Within DFT-LDA, rhombohedral TaZrC2 (R-3m, rhombohedral) is found to have a density of states N(E) averaged over approximately EF ± 0.2 eV of 0.284 states/eV per atom and an average band velocity magnitude at EF of 7.172 10⁵ m/s.